Computed values

According to DFT-r2SCAN, an O atom (bonded to 1 In, 1 Ga and 1 Zn; 3.14 Å from the defect) at an O vacancy (charge 0; the missing O was bonded to 1 In, 1 Ga and 1 Zn; nearest metals Ga at 1.6 Å, In at 2.4 Å, Zn at 2.5 Å, Zn at 2.8 Å and In at 3.0 Å) in amorphous phase of InGaZnO4 (270 K/ps quench) (remark: not checked against measurements; a learned potential made the glass; it may ionize in a larger cell; with the core hole its sign may differ) has an initial-state O 1s binding-energy shift (relative to its element's mean in the defect-free film) of -0.58 eV and an initial-state O 1s binding-energy shift (relative to the same atom without the defect) of -0.12 eV.